First-principles data

Calculations on a neutral H interstitial in ScCu2O4 (I41/a) (28-atom cell) with DFT-r2SCAN yield a near-Fermi-level density of states (DOS, window half-width ≈ 0.4 eV) of 0.196 states/eV per atom, a degree of spin polarisation around EF of 83.97 %, a net μ_spin per cell of 5 μ_B and a maximum local spin moment of 0.596 μ_B. With DFT-r2SCAN, we obtain for LaCoIr (Imma) a crystal density of 12.39 g cm⁻³, a mean NN distance of 2.751 Å, a unit-cell edge length a of 5.211 Å, a b-axis length of 5.470 Å, a cell length c of 7.336 Å and a mean separation ⟨d⟩ between iridium and its 6 closest neighbors of 2.667 Å.